Relaxed structures from a DFT study of Sn on Zn's site near the interface of amorphous Al2O3 on amorphous InGaZn4O7

They can include metastable forms and reference structures, such as a clean host or a free molecule. Learned potentials proposed many of the starting structures, and made any amorphous part.

A periodic cell (Al104Ga22In22O310SnZn87, charge +2), relaxed in HSE06:
546
Lattice="11 11 0 -11 11 0 0 0 25.5228" pbc="T T T"
Al -7.408 12.345 0.029
Al 3.568 12.255 0.015
Zn 3.552 15.325 0.024
Zn 0.536 1.325 0.181
O -2.559 7.709 0.159
O -5.54 14.913 0.18
O 5.515 14.87 0.16
O -2.41 18.767 0.172
Al -0.338 4.563 0.324
Zn 5.138 8.804 0.295
Zn 0.564 12.352 0.251
Al -0.275 15.555 0.314
Zn 2.28 17.935 0.324
Zn -5.931 8.62 0.392
Zn -0.436 18.895 0.43
Zn 2.076 7.075 0.455
Zn -0.628 7.808 0.488
Ga -4.392 11.484 0.517
Ga 6.629 11.498 0.474
In -3.495 5.777 0.64
O -4.082 9.705 0.604
O 6.999 9.717 0.555
In -3.327 16.802 0.66
O -7.815 8.818 0.766
O 3.567 8.3 1.227
O 2.944 5.573 1.431
O 6.096 7.148 1.423
O -5.009 7.154 1.442
Zn -2.392 13.277 1.43
Zn 8.596 13.289 1.415
O 2.989 16.57 1.407
O 3.926 12.795 1.659
O -7.062 12.877 1.681
O -0.59 1.543 1.822
O -0.575 12.549 1.851
O -3.25 3.992 2.058
O -0.158 4.442 2.107
In -3.284 8.42 2.115
In 7.826 8.467 2.095
O 6.846 12.349 2.084
O -4.162 12.371 2.117
O -3.241 14.977 2.06
O -0.118 15.45 2.098
O 0.863 18.59 2.098
O 0.904 7.543 2.159
In -5.306 14.209 2.243
Sn 4.38 6.689 2.277
In 5.694 14.18 2.266
Zn 4.427 17.492 2.389
O -2.303 17.577 2.538
Zn 1.283 5.641 2.643
O -2.253 6.611 2.557
Zn -8.643 8.894 2.606
Zn 1.358 16.692 2.557
Zn 2.276 8.882 2.793
Zn -0.257 10.875 2.816
Zn 10.743 10.896 2.806
O -1.48 9.366 2.917
O 1.693 10.686 2.946
O -9.312 10.681 3.032
Ga -7.957 11.97 3.04
O -1.438 20.362 2.956
Ga 3.059 11.94 3.062
Zn 0.309 2.756 3.164
Zn 0.339 13.789 3.17
O 4.915 5.05 3.269
O 4.841 15.846 3.318
In -2.064 4.825 3.638
Zn -0.568 7.693 3.564
O -7.217 7.903 3.619
O -4.067 9.564 3.625
O 6.973 9.552 3.616
In -2.072 15.819 3.648
Zn -0.492 18.687 3.562
O 2.163 2.456 3.785
O 3.848 7.828 3.831
O -6.603 11.043 3.84
Zn -4.721 11.62 3.835
O 2.184 13.433 3.8
O 4.403 10.989 3.861
Zn 6.306 11.638 3.854
O -5.575 13.666 4.331
O 5.567 13.522 4.352
O 1.94 16.463 4.442
O 1.974 5.428 4.471
Zn -5.715 8.902 4.451
Zn 5.385 8.943 4.559
Ga -2.386 10.013 4.559
Ga 8.654 10.006 4.599
O -0.804 3.378 4.689
In 3.424 3.796 4.728
O -0.799 14.39 4.693
In 3.403 14.859 4.665
Zn -5.265 5.698 4.835
O -0.747 11.146 4.792
O 10.27 11.166 4.787
Zn 5.745 5.754 4.923
O 0.936 8.368 4.854
O 0.909 19.366 4.888
O -1.008 6.263 5.046
O -1.056 17.284 5.034
Zn 2.598 18.315 5.085
Zn 2.549 7.238 5.226
O -3.424 5.031 5.269
Zn -10.021 10.304 5.26
O -3.358 11.443 5.309
O -3.439 16.012 5.286
Zn 0.89 10.285 5.424
O 7.656 11.398 5.356
O -4.686 7.354 5.563
O 6.375 7.394 5.629
O -2.073 8.587 5.679
Zn -6.764 11.44 5.731
Zn 4.248 11.479 5.736
In 0.379 15.83 5.747
In 0.378 4.785 5.765
O -2.054 19.618 5.764
Ga -2.911 6.86 5.904
Zn 9.419 12.544 5.939
Zn -1.584 12.561 5.921
Ga -2.853 17.86 5.929
O 4.619 4.683 6.108
O 4.639 15.619 6.093
O -5.895 9.743 6.188
O -8.603 11.216 6.217
O 2.401 11.22 6.232
In -4.563 14.227 6.19
In 6.442 14.21 6.184
O 5.066 9.758 6.262
In -0.305 7.875 6.608
In -0.264 18.927 6.634
O 1.844 3.569 6.671
O 1.816 14.593 6.672
O 3.249 7.736 6.925
Zn -4.367 10.829 6.9
Zn 6.633 10.829 6.942
O 3.243 18.74 6.852
O -5.649 12.475 6.982
O 5.365 12.464 7.025
Zn 1.53 1.645 7.078
Zn 1.534 12.674 7.06
O -2.826 13.44 7.138
O 8.18 13.444 7.142
Zn -5.683 8.152 7.25
Zn 5.372 8.182 7.338
O 0.581 6.135 7.434
O 0.687 9.483 7.415
O 0.571 17.152 7.429
Zn -8.249 9.585 7.478
Zn 2.797 9.597 7.469
O 0.721 20.496 7.473
O -0.298 1.483 7.6
O -0.297 12.472 7.588
O -2.233 6.959 7.707
O -2.231 17.926 7.742
Zn 4.691 5.127 8.012
Zn 4.699 16.124 7.977
O -4.741 15.047 8.185
O 6.271 15.056 8.185
Zn 2.339 17.786 8.243
Zn 2.323 6.782 8.295
O -4.224 9.67 8.437
Ga 1.987 3.833 8.54
O -5.384 6.767 8.538
O 6.763 9.617 8.451
Ga 1.981 14.849 8.534
Zn -1.293 2.864 8.556
O 5.618 6.75 8.577
Zn -6.745 12.189 8.576
Zn 4.244 12.192 8.595
Zn -1.283 13.855 8.557
Zn 0.038 10.832 8.651
Zn 0.035 21.845 8.664
Zn -3.984 13.388 8.822
Zn 7.003 13.387 8.816
Zn -3.684 5.637 8.856
O -7.153 10.307 8.921
O 3.848 10.31 8.949
O -8.428 13.119 8.9
O 2.565 13.132 8.899
Zn -3.681 16.63 8.865
Zn -0.729 5.721 8.997
Zn -0.742 16.719 8.979
O 3.12 5.121 9.142
O 3.13 16.131 9.118
In -2.673 8.537 9.154
In 8.349 8.519 9.176
O -2.199 4.48 9.337
O -2.204 15.463 9.344
O 0.408 4.005 9.426
O 0.407 15.01 9.43
O -1.482 10.135 9.707
O 9.511 10.142 9.708
O 2.352 18.759 9.848
O 2.348 7.759 9.89
O -5.301 12.413 9.928
O 5.698 12.412 9.938
Zn 5.708 10.245 10.109
Zn -5.288 10.251 10.093
O -2.422 13.046 10.086
O 8.57 13.055 10.082
O 1.183 10.964 10.246
O -0.534 7.141 10.286
O -9.818 10.972 10.259
O -0.541 18.135 10.277
O -3.447 7.098 10.412
Zn -5.461 7.282 10.404
Zn 5.551 7.276 10.437
O -3.444 18.089 10.434
In -8.14 9.619 10.698
In 2.86 9.619 10.719
Ga -2.42 11.379 10.838
Ga 8.576 11.388 10.837
In -8.844 12.692 10.99
In 2.147 12.694 10.981
Ga -2.566 3.687 11.117
Ga 1.093 7.279 11.108
Ga -2.561 14.676 11.124
Ga 1.1 18.275 11.07
O -6.226 8.849 11.239
Zn 3.481 16.108 11.244
Zn 3.476 5.101 11.269
O 4.774 8.846 11.258
Zn 0.418 4.399 11.399
Zn -0.203 9.985 11.414
O -3.806 10.379 11.365
O 7.195 10.382 11.365
Ga -5.585 13.47 11.4
Ga 5.413 13.482 11.396
O -4.382 14.891 11.356
O 6.614 14.904 11.352
Zn 0.424 15.4 11.401
Zn -0.201 20.986 11.419
O -7.286 14.178 11.502
O 3.71 14.185 11.498
Zn -2.006 6.974 11.743
O -1.391 4.943 11.84
O -7.502 11.319 11.818
O 3.481 11.325 11.831
Zn -1.999 17.957 11.751
O -6.044 6.15 11.946
O -1.386 15.932 11.85
O 4.957 6.136 11.966
O 1.72 16.779 12.049
O 1.709 5.771 12.065
O 1.206 8.836 12.078
O 1.213 19.821 12.051
O 0.742 2.658 12.161
O -1.193 11.44 12.182
O 9.801 11.439 12.183
O 0.744 13.657 12.169
O -1.581 8.668 12.668
O -1.575 19.658 12.658
Zn -4.52 5.307 12.782
Zn -4.515 16.288 12.789
O -2.53 2.645 12.883
O -2.532 13.635 12.903
Zn 4.745 7.845 12.994
Zn -6.259 7.858 12.981
Zn -3.249 9.588 13.034
Zn 7.763 9.586 13.028
Ga -0.8 1.988 13.136
O -5.357 12.626 13.133
O 5.638 12.64 13.13
Ga -0.799 12.983 13.147
Al -6.873 11.538 13.42
Al 4.128 11.544 13.425
O -2.99 6.249 13.615
O -2.99 17.236 13.62
Zn 0.03 8.613 13.725
Zn 0.039 19.587 13.705
Zn -1.328 5.289 13.795
Zn -1.321 16.288 13.806
O 3.005 7.536 13.867
O 3.019 18.543 13.883
Al 2.003 6.075 14.04
Al 2.023 17.081 14.034
O -4.65 8.325 14.11
O 6.353 8.331 14.103
Ga -3.88 13.413 14.125
Ga 7.124 13.429 14.107
Zn -6.688 14.257 14.093
Zn 4.318 14.265 14.076
Zn 1.578 2.694 14.158
O 2.732 4.437 14.237
O 0.219 6.689 14.228
Zn 1.583 13.689 14.155
O 2.737 15.439 14.233
O 0.24 17.672 14.238
O -6.765 9.989 14.334
O 4.239 9.99 14.334
O -7.802 12.664 14.289
O 3.206 12.667 14.308
O -4.812 15.059 14.344
O 6.195 15.074 14.337
O 0.205 1.258 14.433
O -0.455 3.739 14.388
O 0.212 12.244 14.439
O -0.455 14.731 14.393
O -3.783 10.634 14.623
O 7.223 10.646 14.603
Al -8.134 8.928 14.948
Al 2.876 8.92 14.929
O 1.259 9.643 14.905
O 1.253 20.641 14.852
Al -3.422 7.32 14.98
Al -3.428 18.317 14.976
Al 5.806 9.764 15.247
Al -5.211 9.758 15.252
Al -10.619 11.013 15.572
Al 0.37 11.023 15.607
O -3.202 12.877 15.785
O 7.813 12.895 15.753
O -1.961 18.826 15.848
O -1.962 7.839 15.87
O 4.342 5.689 16.02
O 1.803 6.006 15.985
Al 0.169 6.709 16.047
O -1.281 10.424 15.994
O 9.728 10.42 15.95
Al -2.876 11.169 15.998
Al 8.147 11.189 15.965
O 4.361 16.698 16.011
O 1.845 17.021 15.996
Al -0.242 3.782 16.106
Al -0.231 14.787 16.108
Al 2.977 15.445 16.146
Al -5.109 15.777 16.055
Al 5.901 15.772 16.057
Al 0.208 17.713 16.06
Al 2.954 4.448 16.151
O -4.147 6.36 16.246
O -6.413 14.25 16.169
O 4.598 14.254 16.156
O -4.198 17.381 16.227
O 1.492 3.27 16.268
O 1.501 14.276 16.264
O -0.921 5.422 16.563
O -7.811 8.418 16.591
O 3.231 8.361 16.554
O -5.681 11.163 16.558
O 5.337 11.16 16.55
O -0.887 16.429 16.581
O -4.675 8.885 16.699
O 6.384 8.905 16.692
O -3.61 4.148 16.985
Al -1.267 8.966 17.001
O -3.605 15.17 16.965
Al -1.265 19.966 16.961
O 0.33 8.18 17.074
O -10.103 11.56 17.08
O 0.843 11.602 17.122
Al -6.166 12.784 17.112
Al 4.851 12.785 17.089
O 0.335 19.193 17.066
O -1.146 2.878 17.244
O -1.154 13.901 17.242
Al 3.531 6.486 17.423
Al 3.503 17.498 17.396
Al 1.61 2.021 17.543
Al -2.483 5.396 17.512
Al 1.627 13.04 17.544
Al 7.97 13.531 17.513
Al -3.035 13.565 17.513
Al -2.447 16.376 17.528
Al 1.954 8.608 17.737
O -3.283 10.95 17.734
O 7.758 11.031 17.712
Al -4.591 7.459 17.798
Al 6.429 7.459 17.786
Al 1.924 19.653 17.823
O 3.064 4.744 17.942
O -7.721 12.547 17.948
O 3.294 12.541 17.925
O 3.071 15.728 17.933
Al -4.957 10.229 17.971
Al 6.115 10.246 17.957
O -4.828 13.336 18.201
O 6.173 13.327 18.189
O -5.984 6.558 18.427
O 5.028 6.574 18.455
O -3.219 6.624 18.574
O 2.422 7.214 18.632
O -3.216 17.599 18.559
O 2.419 18.201 18.622
O -1.463 9.456 18.715
O 2.258 10.051 18.659
O -1.516 20.435 18.659
O -8.794 10.034 18.834
O 1.088 2.974 18.934
O 1.095 13.949 18.95
Al -0.815 3.101 19.091
O -1.821 4.614 19.077
O -5.032 8.818 19.082
O 6.021 8.825 19.067
O -2.209 12.882 19.06
O 8.787 12.917 19.089
Al -0.81 14.082 19.086
O -1.848 15.57 19.081
Al -2.129 11.13 19.211
Al 8.96 11.154 19.222
Al -7.688 11.34 19.241
Al 3.379 11.324 19.196
O -5.93 11.128 19.323
O 5.115 11.132 19.301
Al 2.497 4.2 19.492
Al 2.52 15.208 19.5
Al -5.272 14.099 19.707
Al 5.758 14.104 19.691
O -4.545 4.699 20.035
O -4.553 15.686 20.047
Al -1.007 19.5 20.05
O 1.146 5.337 20.096
Al -2.812 5.649 20.129
Al -5.815 5.927 20.062
Al 5.194 5.926 20.088
Al 1.145 10.243 20.056
O -7.065 14.127 20.11
O 3.958 14.096 20.088
O 1.123 16.313 20.052
Al -2.825 16.621 20.137
O 0.719 19.411 20.143
O 0.762 8.524 20.214
Al -0.977 8.561 20.154
O -0.312 11.27 20.294
O 10.669 11.26 20.251
Al 2.006 17.968 20.322
Al 2.083 6.984 20.356
Al -9.831 10.144 20.41
O -1.677 7.052 20.494
O 7.78 10.818 20.54
O -1.662 17.985 20.455
Al -5.974 8.636 20.565
Al 5.095 8.623 20.556
O -3.263 10.803 20.563
O 3.567 16.565 20.62
O 3.571 5.589 20.655
O 2.417 11.288 20.725
O -8.569 11.423 20.777
Al 6.133 11.352 20.825
O -0.485 3.048 20.936
Al -4.923 11.343 20.859
O -0.517 14.057 20.929
O -7.7 8.33 20.972
O 3.378 8.294 20.972
O -5.107 13.07 21.131
O 5.937 13.074 21.119
O -5.163 7.148 21.181
O 5.892 7.138 21.194
Al 0.556 4.374 21.414
Al 0.553 15.376 21.398
Al -0.264 1.44 21.644
O 5.346 9.983 21.616
O -1.487 20.177 21.635
O -1.461 9.25 21.731
O -5.712 9.975 21.661
Al -0.298 12.471 21.666
Al -6.737 13.63 21.841
Al 4.303 13.632 21.812
O 2.169 3.78 22.042
O -2.626 5.526 22.003
O 2.176 14.791 22.003
O -2.627 16.531 22.01
O 1.828 17.629 22.13
O 1.846 6.693 22.174
Al -2.006 7.252 22.216
Al -2.651 10.513 22.243
Al 8.42 10.495 22.206
Al -1.958 18.276 22.175
O -10.059 10.071 22.346
Al 3.278 5.327 22.513
Al 2.344 11.329 22.508
O -1.786 12.135 22.547
O 9.236 12.135 22.515
Al 3.27 16.325 22.485
Al -8.668 11.318 22.563
Al -8.035 8.06 22.735
O 3.957 12.139 22.687
Al 3.045 8.054 22.759
O -7.055 12.145 22.755
O 1.088 12.656 22.816
O -6.297 15.07 22.838
O 4.706 15.064 22.808
O 1.053 1.619 22.908
O 0.926 10.122 22.912
O -0.218 4.821 22.962
O -3.399 7.917 22.997
O 7.661 7.892 23.021
O 6.836 11.328 22.984
O -4.21 11.358 22.973
O -0.216 15.809 22.953
O -6.807 6.811 23.147
Al -5.054 7.194 23.06
Al 6.007 7.182 23.08
O 4.241 6.791 23.178
Al -2.052 4.568 23.33
O -0.61 7.471 23.304
Al 5.074 10.553 23.319
Al -2.045 15.57 23.326
O -0.559 18.484 23.263
O 3.305 9.836 23.387
Al -5.964 10.575 23.374
O -3.461 14.382 23.419
O 7.548 14.372 23.391
Al -0.382 20.298 23.352
Al -0.589 9.291 23.468
O -7.76 9.846 23.477
Al 7.899 12.656 23.534
Al -3.133 12.663 23.567
Al 0.816 17.343 23.64
Al 1.608 3.253 23.745
Al 0.808 6.36 23.66
Al 1.655 14.247 23.722
O -2.196 9.97 23.937
O 8.967 9.95 23.874
O 5.783 8.861 24.039
Al -4.968 15.22 24.02
Al 6.029 15.198 23.987
O 2.252 5.101 24.088
O -5.281 8.848 24.088
O 2.287 16.056 24.078
O -4.489 5.859 24.19
O -4.435 16.866 24.244
O 1.935 18.856 24.207
O 1.984 7.928 24.279
Al 7.729 8.875 24.527
Al 1.715 9.703 24.535
Al -3.416 8.86 24.559
O -8.029 13.72 24.741
O 3 13.659 24.733
Al -8.888 9.562 24.992
O 0.359 3.149 25.076
O -1.945 4.738 25.112
O 5.011 11.323 25.071
O -5.975 11.417 25.073
O 0.411 14.13 25.065
O -1.89 15.704 25.109
O 0.294 20.529 25.064
O 0.076 9.418 25.208
O -3.029 12.469 25.29
O 7.997 12.472 25.259
O 0.318 6.145 25.434
O 2.113 11.214 25.434
O 0.361 17.134 25.41
Zn 3.525 4.388 25.491
O -8.842 11.309 25.506
